Computed values

Task: estimate the HSE06 with spin-orbit coupling where it matters, averaged at 300 K, over all directions result for tetragonal Sr2CaCd2Sb2F4 in I4/mmm.
Answer: average effective mass of holes with the HSE06 hybrid functional 0.35 m₀